Simulation summary

crystal, symmetry, case, method, adsorption energy of CO in the RPA [eV]
Ag2SnTe2Se, Cmc21, "(100) surface, sites: 1", the study of adsorption in the RPA (on RPBE's orbitals and r²SCAN+rVV10's structures), 0.00
Mo2C, P-31m, (10-11) surface, "RPA, on RPBE's structures", -2.01